First-principles data

Crystal	Symmetry	System	Functional	Ionization potential [eV]
(11-20)-oriented ordered AlP0.5As0.5 surface	R3m	thickness t = 9.9 Å	rSCAN	5.8
(100)-oriented TiHfSr2O6 surface	I4/m	thickness t = 11.1 Å	LDA	6.6